At the DFT-LDA level, 6H-ZnS (space group P6₃mc) (initial space group P63mc, form 2) shows an energy per atom referenced to form 1 in space group P63mc of -0.64 meV per atom.